DFT results

DFT (r2SCAN) run on Co2MnSi in Imm2 finished: mass per unit volume = 7.37 g/cm^3, energy relative to the most stable decomposition products = 198 meV per atom, cohesion energy = 4.61 eV atom⁻¹, DOS at EF = 0.51 per eV per atom
DFT (r2SCAN) run on TiMnH4 in P4/mmm finished: mass per unit volume = 4.31 g/cm^3, energy relative to the most stable decomposition products = 11 meV per atom, cohesion energy = 3.16 eV atom⁻¹, DOS at EF = 0.23 per eV per atom
DFT (r2SCAN) run on Hf6RuGa2 in P-62m finished: mass per unit volume = 12.37 g/cm^3, energy relative to the most stable decomposition products = 69 meV per atom, cohesion energy = 6.01 eV atom⁻¹, DOS at EF = 0.92 per eV per atom
r2SCAN+U run on åkermanite-type Ba2CoGe2O7 finished: mass per unit volume = 5.00 g/cm^3, energy relative to the most stable decomposition products = -21 meV per atom
r2SCAN+U+rVV10 run on Mg2VO3 in P-3m1 finished: mass per unit volume = 4.31 g/cm^3, energy relative to the most stable decomposition products = -3 meV per atom
DFT (r2SCAN) run on SrNi2Ge2 in I4/mmm finished: mass per unit volume = 6.53 g/cm^3, energy relative to the most stable decomposition products = -16 meV per atom, cohesion energy = 4.28 eV atom⁻¹, DOS at EF = 0.59 per eV per atom
DFT (r2SCAN) run on BaAgSeF in P4/nmm finished: mass per unit volume = 6.33 g/cm^3, energy relative to the most stable decomposition products = -55 meV per atom, cohesion energy = 4.36 eV atom⁻¹
r2SCAN+U run on CrF3 in Imma finished: mass per unit volume = 3.62 g/cm^3, energy relative to the most stable decomposition products = 12 meV per atom [expt.: CrF3 (rhombohedral, R-3c): density = 3.78 g/cm³ (specific gravity)]
DFT (r2SCAN) run on YCo9Si4 in I4/mcm finished: mass per unit volume = 7.20 g/cm^3, energy relative to the most stable decomposition products = 9 meV per atom, cohesion energy = 5.07 eV atom⁻¹, DOS at EF = 0.33 per eV per atom
r2SCAN+U run on fluorite-type MnF2 finished: mass per unit volume = 4.46 g/cm^3, energy relative to the most stable decomposition products = 27 meV per atom [expt.: MnF2 (tetragonal, P42/mnm): density = 3.93 g/cm³]
DFT (r2SCAN) run on Fe2Pt in I4/mmm finished: mass per unit volume = 12.65 g/cm^3, energy relative to the most stable decomposition products = 65 meV per atom, cohesion energy = 5.19 eV atom⁻¹, DOS at EF = 0.62 per eV per atom
DFT (r2SCAN) run on double perovskite Ba2MgWO6 in Fm-3m finished: mass per unit volume = 7.20 g/cm^3, energy relative to the most stable decomposition products = -54 meV per atom, cohesion energy = 6.09 eV atom⁻¹